{"compound": "Hf3W3Zr2C4", "space_group": "P3m1", "method": "DFT-PBE", "density of states within about 0.4 eV of the Fermi level [states/eV per atom]": 0.645}
{"compound": "Ga3N2Sb", "space_group": "P3m1", "method": "DFT-PBE", "density of states within about 0.4 eV of the Fermi level [states/eV per atom]": 0.183}
{"compound": "Ti3WNi2Al6", "space_group": "P2/m", "method": "DFT-PBE", "density of states within about 0.4 eV of the Fermi level [states/eV per atom]": 0.614}
{"compound": "NaYIr5Ag5", "space_group": "Cmm2", "system": "at 9 GPa", "method": "PBE+rVV10L", "density of states within about 0.4 eV of the Fermi level [states/eV per atom]": 0.613}
{"compound": "Hf2WTiO8", "space_group": "Pm", "system": "ε_biax = -2.4% in the (001) plane, all other strains zero", "method": "revPBE", "density of states within about 0.4 eV of the Fermi level [states/eV per atom]": 0.331, "spin polarisation near the Fermi level [%]": 17.13, "largest spin moment on one atom [μB]": 0.214}
{"compound": "TiAl3-type TaPd3", "method": "DFT-PBE", "density of states within about 0.4 eV of the Fermi level [states/eV per atom]": 0.409}
{"compound": "A7 antimony", "method": "AM05", "remark": "doubtful: the k-mesh, or the interpolation on it, may be too coarse", "density of states within about 0.4 eV of the Fermi level [states/eV per atom]": 0.196}
{"compound": "MgCo6Si4Ge2", "space_group": "P3m1", "system": "under biaxial strain of -1% in the (0001) plane", "method": "DFT-r2SCAN", "density of states within about 0.4 eV of the Fermi level [states/eV per atom]": 0.426, "energy relative to the unstrained cell [meV/atom]": 3.086, "mean in-plane stress, positive in tension [GPa]": -4.176}
{"compound": "orthorhombic YBa2Cu3O7", "system": "+2% axial strain in the [100] direction", "method": "DFT-PBEsol", "remark": "doubtful", "density of states within about 0.4 eV of the Fermi level [states/eV per atom]": 0.337}
{"compound": "Ru2CoNiSi8", "space_group": "Cm", "system": "-3% [001] uniaxial strain, lateral dimensions fixed", "method": "DFT-PBEsol", "density of states within about 0.4 eV of the Fermi level [states/eV per atom]": 0.284, "energy relative to the unstrained cell [meV/atom]": 11.86, "uniaxial stress, positive in tension [GPa]": -9.554}
{"compound": "Lu2Ni12P7", "space_group": "P-6", "system": "+3% biaxial strain in the (0001) plane", "method": "DFT-PBEsol", "density of states within about 0.4 eV of the Fermi level [states/eV per atom]": 0.552, "energy relative to the unstrained cell [meV/atom]": 18.83, "mean in-plane stress, positive in tension [GPa]": 7.633}
{"compound": "TaSi3C4", "space_group": "P3m1", "system": "+3% [11-20] uniaxial strain, lateral dimensions fixed", "method": "GFN1-xTB (tight binding)", "density of states within about 0.4 eV of the Fermi level [states/eV per atom]": 0.262}
{"compound": "Ge3Si5C5Sn3", "space_group": "P3m1", "system": "-1% uniaxial strain along [1-100]", "method": "rev-vdW-DF2", "density of states within about 0.4 eV of the Fermi level [states/eV per atom]": 0.167, "energy relative to the unstrained cell [meV/atom]": 0.540, "uniaxial stress, positive in tension [GPa]": -1.295}
{"compound": "Pd3PtNi8", "space_group": "C2/m", "method": "DFT-r2SCAN", "density of states within about 0.4 eV of the Fermi level [states/eV per atom]": 1.089, "spin polarisation near the Fermi level [%]": -72.29, "largest spin moment on one atom [μB]": 0.936}
{"compound": "HfMo2N3", "space_group": "Cm", "method": "DFT-PBE", "density of states within about 0.4 eV of the Fermi level [states/eV per atom]": 0.303, "energy relative to the C2/m order with 33% unlike pairs [meV/atom]": -31.67}
{"compound": "RuCo3Si8", "space_group": "C2/m", "system": "at 1.5 GPa", "method": "DFT-PBEsol", "density of states within about 0.4 eV of the Fermi level [states/eV per atom]": 0.400}